{"compound": "Co3 Mn1", "space_group": "No. 139", "system": "(100) slab, d_slab = 3.5 Å", "method": "DFT (r2SCAN)", "work function Φ [eV]": 4.17}
{"compound": "PdAuSb2", "space_group": "P-3m1", "system": "(10-10) surface, 3.7 Å film", "method": "WC", "remark": "doubtful: it includes the strain energy of another functional's geometry", "surface energy per unit area [J m⁻²]": 0.51}
{"compound": "Ac1 La1 Se4 Tl2", "space_group": "No. 10", "method": "DFT-PBEsol", "remark": "doubtful", "effective mass of electrons [m_0]": 0.90}
{"compound": "SrZnO2", "space_group": "R-3m", "method": "DFT (r2SCAN)", "enthalpy of formation [eV atom⁻¹]": -2.20}
{"compound": "D022 NbPd₃", "system": "substitutional Ge on the Pd site (site 1 of 2), 3.7% Ge substitution", "method": "DFT (r2SCAN)", "unit-cell edge length a [Å]": 3.900, "c-axis lattice parameter [Å]": 8.039, "mean dopant–neighbour distance over the 12 closest atoms [Å]": 2.806, "change in average atomic volume [%]": 0.121}
{"compound": "Hg1 Se1 Te1 Zn1", "space_group": "No. 156", "system": "neutral native Te interstitial, 32-site supercell, all Δμ = 0 relative to the elemental phases", "method": "DFT-PBEsol", "formation energy [eV]": 2.81}
{"compound": "Ti5NiGa4", "space_group": "P4/mmm", "system": "(110) surface, 3.9 Å film", "method": "DFT-PBEsol", "work function Φ [eV]": 3.98}
{"compound": "Ag3 In1", "space_group": "No. 59", "system": "(100) slab, d_slab = 7.1 Å", "method": "DFT-PBEsol", "density of states within about 0.2 eV of the Fermi energy [states/eV per atom]": 0.458}
{"compound": "Hg1 Te2 Zn1", "space_group": "No. 156", "system": "substitutional Sb on the Te site (next to 4 Hg), 1/16 substitution", "method": "hybrid DFT (HSE06)", "computed largest spacing between adjacent energy levels near the Fermi level [eV]": 0.447, "computed E_LUMO − E_HOMO [eV]": 0.000}
{"compound": "Au1 In1 Ni1 Sn1", "space_group": "No. 12", "method": "hybrid DFT (HSE06)", "computed band gap [eV]": 0.00}
{"compound": "Mo2 S10 Sn2 W1", "space_group": "No. 8", "system": "2D sheet, 1 monolayer", "method": "HSE06+D3", "EA [eV]": 5.23}
{"compound": "Ag1 In5 Ni2 Pd2", "space_group": "No. 156", "system": "(112̄0) slab, d_slab = 8.8 Å", "method": "DFT (r2SCAN)", "work function Φ [eV]": 4.48}